First-principles data

With LAK + Boltzmann transport, we obtain for Si-terminated fluorite CoSi2(111) with an ordered adlayer of one H atom per primitive surface cell (cut leaving the top layer 0.77 Å over a (Co) layer, smallest surface repeat unit) (remark: the same calculation in r2SCAN missed its lab check on pure metals; the layer's order was imposed; the layer has no moiré or disorder to scatter from) a diffuseness 1 - p of electron scattering (share of drift momentum lost, 0 if specular) of 0.291 and an added resistivity times thickness per surface of a thick film of 5.54 μΩ cm nm.

Calculations on gaseous TaF2(OH) (name: difluoro(hydroxo)tantalum) with B2GP-PLYP-D3(BJ)//ωB97X-D3(BJ) (remark: not checked against measurements) yield a vertical ionization energy of 7.57 eV, an adiabatic ionization energy of 7.48 eV, an adiabatic electron affinity of 0.48 eV and an anion vertical detachment energy of 1.08 eV.